At the MACE-MPA-0 (machine-learned potential) level, MgAg2MnO4 (P2/m) (-1.5% biaxial strain in the (001) plane) shows an E_strain of 4.007 meV per atom and a mean in-plane stress σ∥ (positive = tensile) of -3.551 GPa.
At the revTPSS level, MoCr4Al (F-43m, No. 216) shows a volume of 12.5 Å³ per atom.
According to r2SCAN meta-GGA, Ba4SbTe2F (I4/mmm) has a bulk modulus B of 27 GPa.
According to r2SCAN meta-GGA, Zr3GeAs (Cmcm, No. 63) has a bulk modulus B of 115 GPa.
At the HSE06 hybrid DFT level, Ru2Si3 (P-4c2) (on the lattice of Pt2Si3) shows a calculated energy band gap of 0.51 eV. In experiments on unstrained Ru2Si3 (high-temperature, P-4c2), the band gap is 0.44 eV (thermal gap).
At the r2SCAN meta-GGA level, AgCu2GaS4 (Pmn21, No. 31) (-3% uniaxial strain parallel to [001]) shows a reflectance R at λ = 589 nm of 3.719 %, a n(589 nm) of 1.266, a k (589 nm) of 0.353, a n(193 nm) of 2.275 and a k (193 nm) of 1.360.
At the r2SCAN meta-GGA level, LaAg2Pb2 (I4/mmm, No. 139) shows a ΔHf of -0.31 eV per atom.
According to TASK, SrBa2PbTe4 (P2/m, No. 10) (remark: doubtful) has a hole effective mass mh* harmonically averaged over directions of 0.769 m₀.